Simulation summary

Calculations on monoclinic Sc₁₀ZrO₂N₁₀ in C2/m with r²SCAN yield a cell volume per atom of 12 Å^3/atom.
Calculations on the (001) surface of monoclinic HfSe₂S in P2₁/m with r2SCAN+rVV10 yield a surface formation energy of 0.2 J/m^2.
With r2SCAN+U, we obtain for CrF3 in I4/mcm a max. atomic moment of 2.39 μB, a μ_0M of 0.00 T and an energy of the lowest non-ferromagnetic order relative to the ferromagnetic state of -37 meV per magnetic atom. When CrF3 (R-3c) is measured, the ordered moment is 3 μB (for Cr, 4.2 K).
With r2SCAN+U, we obtain for the (21-30) surface of hexagonal FeInO₃ in P6₃/mmc a surface formation energy of 1.4 J/m^2.
With GGA-PBEsol, we obtain for the (110) surface of tetragonal Y₂CoN₂ in I4/mmm a work function of 2.9 eV.
Calculations on Ti2NbO5 in Pmn21 with r2SCAN+U yield a cell volume per atom of 11 Å^3/atom.
With HSE, we obtain for monoclinic MnV₄O₅ in C2/m an E_form of -2.4 eV per atom.
Calculations on tetragonal CaBe₄CN₂ in P4/mmm with r²SCAN yield an E_form of -0.9 eV per atom.
With r²SCAN, we obtain for the (10-12) surface of hexagonal Mn₅Ge₃ in P6₃/mcm a surface formation energy of 1.1 J/m^2.
Calculations on Cs5Li3Al6TiF30 in Cm with G0W0 from r2SCAN yield a G0W0-corrected r2SCAN minimum direct band gap of 9.93 eV and a difference between the direct and fundamental band gaps (G0W0 from r2SCAN) of 0.00 eV.
With r2SCAN+rVV10, we obtain for tetragonal In₂SnO₂ in I4/mmm a theoretical density of 6.86 g/cc, an energy relative to the most stable decomposition products of 334 meV per atom, a cohesive energy (E_coh) of 3.83 eV per atom and a DOS(E_F) of 0.36 per eV per atom.
Calculations on ZrTe2 in P63/mmc with r2SCAN+rVV10 yield a theoretical density of 6.08 g/cc, an energy relative to the most stable decomposition products of 119 meV per atom, a cohesive energy (E_coh) of 4.60 eV per atom and a DOS(E_F) of 0.20 per eV per atom. Experimentally, ZrTe2 (P-3m1) has a density of 6.38 g/cm³ and a cohesive energy of 4.58 eV per atom (heats of formation).